* Pd2AsTe3 in P-3m1: GGA-PBEsol bulk modulus B 72 GPa
* Fe2Pt7 in No. 162: GGA-PBEsol mean atomic volume 14.4 Å^3/atom
* Zr3S5Se in No. 146: rev-vdW-DF2 mean atomic volume 22.9 Å^3/atom
* Na2SiMoN4 in I-4, on the lattice of Na2GeMoN4: GGA-PBEsol VRH shear modulus G 45.91 GPa, VRH Young's modulus 111.4 GPa, C11 128.2 GPa, C12 13.54 GPa, C13 48.52 GPa
* L12 Fe3Ga, FM configuration: PBEsol+SOC magnetic moment per atom 1.71 Bohr magnetons per atom
* La2Ag3Al4Ge in No. 115: r²SCAN crystallographic density D_x 6.155 g cm⁻³, mean nearest-neighbor separation 2.738 Å, lattice parameter a 4.456 Å, c-axis lattice parameter 10.62 Å, average first-shell bond length around the Ag site 2.612 Å
* Au5Mn2Sb in No. 139: vdW-DF-cx N(E) within ~0.2 eV of E_F 0.507 states/eV per atom, largest single-site spin moment (m_max) 4.033 Bohr magnetons
* Pt4Cu5Al3 in No. 156: r²SCAN mean atomic volume 13.5 Å^3/atom
* Cr3AlN2 in No. 194, using the Ti3AlN2 cell parameters: MS0 N(E) within ~0.4 eV of E_F 0.356 states/eV per atom, spin polarization near the Fermi level 1.35 %, largest single-site spin moment (m_max) 2.675 Bohr magnetons
* C3Si2 in Imma: SevenNet-0 (machine-learned potential) (remark: doubtful: it relaxed to a cell whose proportions differ from the given one's by over 8%) formation energy per atom 0.43 eV per atom
* V9Mo4 in No. 166: PET-OMat-S (machine-learned potential) formation energy per atom 0.04 eV per atom
* Hf4TeSe3 in No. 5, under biaxial strain of +0.8% in the (010) plane: GGA-PBEsol strain energy 1.745 meV atom⁻¹, direction-averaged in-plane stress σ_ip (positive for tension) 1.856 GPa
* rock-salt BaO, sheared by +4.5% between the [001] and [110] axes: rigid-ion Morse (force field) strain energy 2.253 meV atom⁻¹, shear stress 0.772 GPa
* Ir2CoAl4 in No. 123: MACE-MPA-0 (machine-learned potential) mean atomic volume 14.6 Å^3/atom
* AlGaP2Te4Se4 in No. 1, uniaxially strained by +0.5% along [100]: HSE06 theoretical VBM–CBM gap 1.48 eV
* InAlTe2 in No. 122: r²SCAN hole effective mass (harmonic mean over directions) 0.530 m_0